We ran HSE06 on lanthanum bismuth oxide (LaBi5O9) [Cm] (remark: or more) and found that its HSE06 hole effective mass along the heaviest direction is 50 m0.
When ordered CdTe0.8S0.2 [P3m1] is calculated with HSE06 (remark: or more), the HSE06 hole effective mass along the heaviest direction is 50 m0.